formula & space group & case & method & remark & result \\
\hline
AuAl2 & Fm-3m, #225 & vacancy-mediated Mg diffusion, on the Al sublattice, in a pair with one Al vacancy & RPBE on r2SCAN geometries & not checked against measurements; activation energies built on it missed their lab check & migration barrier in all three dimensions 0.95 eV; peak energy of the highest impurity–vacancy exchange step, measured from the most strongly bound impurity–vacancy pair 0.61 eV \\
β-Si3N4(0001) with NH2 and NH coverages of 6.0 and 6.0 nm⁻² & - & band of the N-H stretch of hydrogen-bonded NH2 bonded to Hf and Si (the higher in wavenumber of 2 such; one mode per cell) at the reacting site before the step N-H* + N-Hf(NH2)3* → (N)2Hf(NH2)2* + NH3 (earlier: HfCl4 binds at N-H and loses Cl as HCl, then NH3 replaces the grafted group's Cl with NH2, releasing HCl (three times)), computational cell 1.5 nm² in area & r2SCAN+rVV10 & such values missed their lab check in r2SCAN+rVV10 & harmonic vibrational frequency 3372 cm⁻¹; vibrational wavenumber in the harmonic approximation with hydrogen exchanged for deuterium 2446 cm⁻¹ \\
a shorted capacitor of polar (Pca21) Hf0.5Zr0.5O2 (001) between Ti-ended TiN(111) electrodes & - & 8 cation planes thick, ordered alloy, rock-salt TiN strained to fit the film, abrupt single-domain model, polarization counted from cubic fluorite, with V in place of all the outermost cations and 1/2 O added for each outermost cation at its top interface, polarized away from the top interface & RPBE on r2SCAN+rVV10 geometries & not checked against measurements; some inner layers became distorted; sensitive to spin & E_⊥ in the film (normal to the film plane, negative if opposing P) -8.6 MV/cm \\
thermal ALD of Rh on the Rh(100) surface from cyclopentadienylrhodium dicarbonyl and O3 & - & doses: 10 Pa for 2 s then 100 Pa for 10 s, with 5 s purges & a mean-field microkinetic model on optB88-vdW//rev-vdW-DF2 (worse than guessing on published processes) & this model missed its lab check; the precursor already loosens a ligand as it lands; the model has no sink for the precursor's carbon, so any that stays limits growth; saturation is unsure, as dense layers rebuild the surface; self-limited growth & net Rh GPC at 200 °C 5.0 atoms/nm²; net Rh GPC at 300 °C 4.2 atoms/nm²; net Rh GPC at 400 °C 3.7 atoms/nm² \\